GdMgNi4 (No. 216)
functional: r2SCAN
K0: 131 GPa